Simulation summary

* Hg2Te2Se3S in Cm, -1.5% biaxial strain in the (001) plane: HSE06+D3(BJ) average volume per atom 25 Å³/atom
* KMgCuS2 in P2/c, at 1.5 GPa: DFT-PBEsol average volume per atom 22 Å³/atom
* Sc3Zn4Si2 in P-62m: DFT (LDA) average volume per atom 15 Å³/atom
* CaAlIn5 in P4/mmm: DFT (r2SCAN) average volume per atom 26 Å³/atom